Calculated properties

With rev-vdW-DF2, we obtain for the reaction N2O* → NO* + N* on Rh(111) precovered with 9.9 CO per nm² (1.01 nm² cell) (remark: the barrier may be too high, as the path starts above the reactants' lowest state; the barrier may be too low, as DFT didn't follow the whole path; an earlier saddle may be higher) a N-N distance in the transition state (breaking bond) of 2.10 Å, a magnitude of the transition state's imaginary frequency (rigid slab) of 31 cm-1, a net Bader charge on the adsorbate in the transition state of -0.29 e and a zero-point correction to the forward barrier of -0.07 eV.

With rev-vdW-DF2, we obtain for (CH₃)₂NNH₂(ads) → N(CH₃)₂(ads) + NH₂(ads) on Ru(0001) at an acac precoverage of 2.5 nm⁻² (1.59 nm² cell, acac: acetylacetonate) a N-N distance in the transition state (breaking bond) of 1.92 Å, a magnitude of the transition state's imaginary frequency (rigid slab) of 368 cm-1, a net Bader charge on the adsorbate in the transition state of -0.06 e and a zero-point correction to the forward barrier of -0.10 eV.